DFT results

scalar-relativistic ωB97M-V predicts that a neutral Y atom interacting with a neutral Ta atom in vacuum (lowest state found, referenced to the free atoms) (remark: not checked against measurements; lacks spin-orbit coupling, which matters here) has an interaction energy (1.1 Å apart) of 140.2 eV, an interaction energy (1.2 Å apart) of 89.54 eV, an interaction energy (1.3 Å apart) of 57.41 eV, an interaction energy (1.4 Å apart) of 36.05 eV, an interaction energy (1.5 Å apart) of 22.16 eV and an interaction energy (1.6 Å apart) of 13.19 eV.
LAK on r2SCAN geometries predicts that an O atom (bonded to 1 In and 2 Ga; 3.27 Å from the defect) at an O vacancy (charge 0; the missing O was bonded to 2 Ga and 1 Zn; nearest metals Zn at 1.6 Å, Ga at 1.6 Å, Ga at 1.6 Å, Ga at 3.1 Å and Ga at 3.3 Å) in amorphous 1:2:1 indium-gallium-zinc oxide (remark: such values missed their lab check; a learned potential made the glass) has a quadrupole coupling C_Q of ¹⁷O of 4.07 MHz.
r2SCAN gives an unsupported (100) film with a thickness of 0.22 nm, made of CoSi (cobalt monosilicide) (P2₁3) (thickness 4 atomic layers, two mixed Co/Si surfaces, each cut 0.87 Å above the underlying Co/Si layer) (remark: the relaxation wasn't fully converged; magnetic here, unlike the bulk, perhaps spuriously) a relaxed interlayer spacing (layers 1 and 2 from the top) of 0.002 Å, a relaxed interlayer spacing (layers 2 and 3 from the top, negative as they have swapped) of -0.006 Å and a relaxed interlayer spacing (layers 3 and 4 from the top) of 0.002 Å.
PBEsol predicts that tetragonal (P42/nmc) ZrO₂ co-doped with Gd on 6.25% and Sc on 6.25% of the cation sites, with compensating vacancies on 3.12% of the O sites (no applied stress, one SQS realization with cell contents Zr₂₈Gd₂Sc₂O₆₂) (remark: the same calculation in r2SCAN+rVV10 missed its lab check) has a mean static permittivity (at fixed strain) of 36.3, a lowest principal static permittivity (at fixed strain) of 29.5, a middle principal static permittivity (at fixed strain) of 31.8 and a highest principal static permittivity (at fixed strain) of 47.5.